Computed values

As1 Ba1 Bi1 O6 (P312, no. 149) by r2SCAN meta-GGA -> ε<sub>s</sub> 11.6
S2 Sc2 Te1 (Immm, no. 71), +4.5% (100) biaxial strain, out-of-plane dimension fixed by GGA-PBEsol (remark: doubtful) -> ε<sub>s</sub> 24.9
F6 Ga1 In1 (R-3, no. 148) by GGA-PBEsol -> ε<sub>s</sub> 6.3
Mg1 Te1 (Cm, no. 8) by GGA-PBEsol -> ε<sub>s</sub> 8.0; vs measured: Mg1 Te1 (β, wurtzite, P63mc): static permittivity 6.1